DFT results

BP(110) contacted by V3Ge by r²SCAN with HSE06 band edges (remark: this method failed its lab check) => electron barrier 1.29 eV, hole barrier 0.66 eV
diamond(001) contacted by HfZn2 by r²SCAN with HSE06 band edges (remark: this method failed its lab check) => electron barrier 4.19 eV, hole barrier 1.11 eV
WB2 on c-BN(001) by r²SCAN with HSE06 band edges (remark: this method failed its lab check) => electron barrier 2.12 eV, hole barrier 3.66 eV
RuB2(100) (Pmmn) deposited on CsBr(110) (Pm-3m) by r²SCAN+rVV10 with HSE06 band edges (remark: this method failed a lab check: a barrier's change between two metals on one substrate) => electron barrier 2.62 eV, hole barrier 2.94 eV
AlGaN2(10-10) contacted by ScRe2 by r²SCAN with HSE06 band edges (remark: this method failed its lab check) => electron barrier 2.22 eV, hole barrier 1.96 eV
CoSi2(111) (Fm-3m) deposited on InVO4(010) (Cmcm) by r²SCAN+rVV10 with HSE06 band edges (remark: this method failed a lab check: a barrier's change between two metals on one substrate) => electron barrier 1.90 eV, hole barrier 2.75 eV
CdTe(110) contacted by TiAl3 by r²SCAN with HSE06 band edges (remark: this method failed its lab check) => electron barrier -0.29 eV, hole barrier 1.54 eV
ZnS(110) contacted by LaB6 by r²SCAN with HSE06 band edges (remark: this method failed its lab check) => electron barrier 1.22 eV, hole barrier 2.14 eV
Ag(111) (Fm-3m) deposited on HfO2(011) (Pbca) by r²SCAN+rVV10 with HSE06 band edges (remark: this method failed a lab check: a barrier's change between two metals on one substrate) => electron barrier 2.44 eV, hole barrier 3.57 eV
HfB2(10-11) (P6/mmm) deposited on BaSi2O5(100) (Pnma) by r²SCAN+rVV10 with HSE06 band edges (remark: this method failed a lab check: a barrier's change between two metals on one substrate) => electron barrier 1.72 eV, hole barrier 4.96 eV
P63/mmc Ti3Al(0001) on P-4m2 InGaP2(100) [zincblende (110)] by r²SCAN+rVV10 with HSE06 band edges (remark: this method failed a lab check: a barrier's change between two metals on one substrate) => electron barrier 0.65 eV, hole barrier 1.13 eV
6H-SiC(000-1) contacted by TiH2 by r²SCAN with HSE06 band edges (remark: this method failed its lab check) => electron barrier -0.09 eV, hole barrier 3.00 eV
Pd7Se2(100) (P21/c) deposited on CsICl2(01-12) (R-3m) by r²SCAN+rVV10 with HSE06 band edges (remark: this method failed a lab check: a barrier's change between two metals on one substrate) => electron barrier 2.58 eV, hole barrier 0.63 eV
a-Tm0.5Zn0.5O0.91N0.23 on 4H-SiC by r²SCAN with hybrid band edges (remark: a learned potential made the glass; this method failed a lab check: barrier for electrons; 4f levels left out) => electron barrier -0.886 eV
PdSn3 on Si(001) by r²SCAN with HSE06 band edges (remark: this method failed its lab check) => electron barrier 0.63 eV, hole barrier 0.49 eV
HfGe2(021) (Cmcm) deposited on BaTi2O5(001) (C2) by r²SCAN+rVV10 with HSE06 band edges (remark: this method failed a lab check: a barrier's change between two metals on one substrate) => electron barrier 0.46 eV, hole barrier 3.11 eV
YPt3 on 3C-SiC(001) by r²SCAN with HSE06 band edges (remark: this method failed its lab check) => electron barrier 0.64 eV, hole barrier 1.59 eV
Ga2AsSb(110) contacted by Sn by r²SCAN with HSE06 band edges (remark: this method failed a lab check: a barrier's change between two contacts on one III–V crystal; this method failed a lab check: a barrier's change between two nitrides or other such compounds on Si or Ge) => electron barrier 0.24 eV, hole barrier 0.18 eV
ZnSe(001) contacted by CaAu5 by r²SCAN with HSE06 band edges (remark: this method failed its lab check) => electron barrier 0.40 eV, hole barrier 1.89 eV
AlN(10-10) contacted by AuIn2 by r²SCAN with HSE06 band edges (remark: this method failed its lab check) => electron barrier 2.72 eV, hole barrier 2.88 eV
ZrW2(111) (Fd-3m) deposited on MgF2(101) (P42/mnm) by r²SCAN+rVV10 with HSE06 band edges (remark: this method failed a lab check: a barrier's change between two metals on one substrate) => electron barrier 2.41 eV, hole barrier 7.22 eV
TiGe2 on GaN(0001) by r²SCAN with HSE06 band edges (remark: this method failed its lab check) => electron barrier 0.55 eV, hole barrier 2.60 eV
Mn3Ga(001) (I4/mmm) deposited on MgSe(100) (Fm-3m) by r²SCAN+rVV10 with HSE06 band edges (remark: this method failed a lab check: a barrier's change between two metals on one substrate) => electron barrier -0.08 eV, hole barrier 2.61 eV
Si(111) contacted by ScIr2 by r²SCAN with HSE06 band edges (remark: this method failed its lab check) => electron barrier 0.64 eV, hole barrier 0.48 eV
amorphous Al0.6Sc0.4O1.29N0.14 on GaN by r²SCAN with hybrid band edges (remark: a learned potential made the glass; this method failed a lab check: barrier for electrons) => electron barrier 2.126 eV
ScSe on AlGaN2(0001) by r²SCAN with HSE06 band edges (remark: this method failed its lab check) => electron barrier 1.23 eV, hole barrier 2.96 eV
Ag(111) deposited on Al2O3(11−20) (corundum type) by r²SCAN+rVV10 with HSE06 band edges => electron barrier 3.02 eV [lab value: Ag on Al2O3: Schottky barrier for electrons 2.71 eV (film, 77 K, 2.5 nm thermally grown AlOx tunnel barrier, Fowler-Nordheim tunnelling onset)]
Cmcm ZrSi(010) on I4/mmm SnF4(001) by r²SCAN+rVV10 with HSE06 band edges (remark: this method failed a lab check: a barrier's change between two metals on one substrate) => electron barrier 0.17 eV, hole barrier 5.37 eV
diamond(111) contacted by Sc by r²SCAN with HSE06 band edges (remark: this method failed its lab check) => electron barrier 3.94 eV, hole barrier 1.35 eV
AlSb(110) contacted by Fe by r²SCAN with HSE06 band edges (remark: this method failed a lab check: a barrier's change between two contacts on one III–V crystal; this method failed a lab check: a barrier's change between two nitrides or other such compounds on Si or Ge) => electron barrier 0.98 eV, hole barrier 0.59 eV
Si(110) contacted by Ni2Si, with segregated Te by r²SCAN with HSE06 band edges (remark: this method failed its lab check) => electron barrier 0.12 eV, hole barrier 1.00 eV
type-B NiSi2 contact on Si(111), NiSi2(111)∥Si(111), with In dopant atoms on interfacial Si sites, incorporated dose: 1.95x10^14 at/cm2 by hybrid DFT (HSE06) (remark: an idealized interface; the same calculation in r2SCAN failed its lab check) => electron barrier 0.94 eV, hole barrier 0.21 eV